DFT results

vacancy-compensated Ba-doped HfO2 in the antipolar Pbca structure, 3.12% Ba on cation sites, 1.56% V_O on O sites, in-plane lattice fixed to the polar phase's (001) plane at 0% biaxial strain, most stable orientation of this phase, one Hf31BaO63 special quasirandom structure by r2SCAN+rVV10 → Q_Bader(Ba), mean 1.54 e, Q_Bader(Hf), mean 2.73 e, Q_Bader(O), mean -1.37 e